Calculated properties

At the RS-DDH level, Fr2Mn2BrCl5 (space group Amm2, #38) (ε_[100] = +0.8%, uniaxial) (remark: not the ground state) shows a calculated band gap E_g of 5.7 eV.

According to r²SCAN, Co2PtNi2 (space group C2/m) has a lowest Γ-point phonon frequency excluding acoustic modes (imaginary reported as negative) of 144.5 cm⁻¹.